DFT results

## chalcopyrite magnesium silicon nitride, (001) plane strained biaxially by +0.75%
GGA-PBE results
energy difference ΔE with respect to the unstrained lattice: 0.610 meV/atom
half-trace of the in-plane stress tensor (compression negative): 1.240 GPa